Calculated properties

formula; case; method; remark; result
clean TiN(100) surface; "tricarbonyl(trimethylenemethane)ruthenium adsorbed on a full inhibitor layer of hexafluoroacetylacetone (enol) (bound by Hhfac → C5HO2F6* + ½ H2; 2.8 per nm²), less one molecule per cell,, simulation cell cross-section 1.78 nm²"; r2SCAN+rVV10; its electronic state is in doubt; "shortest O–Ti distance between the molecule and the surface (O in the molecule, Ti in the surface) 2.62 Å; z(Ru, precursor) − z(top heavy atom, undisturbed layer) 0.2 Å; total Bader charge of the adsorbed molecule 0.03 e"
clean C54-TiSi2(001) surface; MoO2Cl2 adsorbed, simulation cell cross-section 1.57 nm²; r2SCAN+rVV10; the slab has a lower form; "shortest O–Ti distance between the molecule and the surface (O in the molecule, Ti in the surface) 1.84 Å; shortest Mo–Si distance between the molecule and the surface (Mo in the molecule, Si in the surface) 2.46 Å; shortest Cl–Ti distance between the molecule and the surface (Cl in the molecule, Ti in the surface) 2.68 Å; maximum Mo-O bond elongation upon adsorption 16 %; total Bader charge of the adsorbed molecule -2.19 e"
amorphous TiO2 with 4.1 OH per nm²; "MoO2Cl2 adsorbed on a full inhibitor layer of bis(dimethylamino)dimethylsilane (bound by SiMe2(NMe2)2 + H* → SiC4H12N* + C2H7N; 2.0 per nm²), 1.46 nm² cell"; r2SCAN+rVV10; one patch of a glass that a learned potential made; "shortest O–Ti distance between the molecule and the surface (O in the molecule, Ti in the surface) 2.19 Å; shortest Mo–O distance between the molecule and the surface (Mo in the molecule, O in the surface) 2.19 Å; z(Mo, precursor) − z(top heavy atom, undisturbed layer) -2.5 Å; total Bader charge of the adsorbed molecule -0.11 e"